Simulation summary

Si vacancy with added 4 H near the interface of SiO2 on the polar faces of 4H-SiC, 3.2 Å into the 4H-SiC from interface 1, the Si face, (0001), of 4H-SiC against SiO2 | r2SCAN (remark: one site in one model; shallow levels aren't counted) | stable charge state across the 4H-SiC band gap: 0.00 e